Task: estimate the rVV10 result for C4H5N3O2 in #1 (under uniaxial strain of -1.5% in the [100] direction).
Answer: conduction-band effective mass 2.56 m_e

Q: What does TASK give for AuGaS2 in I-42d?
A: The conduction-band effective mass is 0.14 m_e.

Task: estimate the r²SCAN result for SrScAgTe3 in #63.
Answer: conduction-band effective mass 0.68 m_e

Task: estimate the r²SCAN result for Ag2ZnSiS4 in Pc (at 3 GPa).
Answer: conduction-band effective mass 0.23 m_e

Q: What does PBEsol give for SiP2O7 in #176 (under biaxial strain of -1% in the (0001) plane)?
A: The conduction-band effective mass is 0.54 m_e.

Q: What does r²SCAN+D3(BJ) give for C4H11NO2 in #14?
A: The conduction-band effective mass is 1.14 m_e.

Q: What does PBEsol give for CsMg2Cd2As3 in #99 (remark: doubtful)?
A: The conduction-band effective mass is 0.26 m_e.

Task: estimate the AM05 result for CaO in Pm-3m (at 6 GPa).
Answer: conduction-band effective mass 0.56 m_e
Experiment gives CaO (phase not stated) at ambient pressure an electron mass of 0.5 m_e (700 K, Hall mobility).